Calculated properties

formula  symmetry  case  functional  energy relative to the unstrained cell [meV/atom]  shear stress [GPa]
LaCuS₂  P3m1  +1.5% shear deformation between [0001] and [11̄00]  BEEF-vdW  0.247  0.258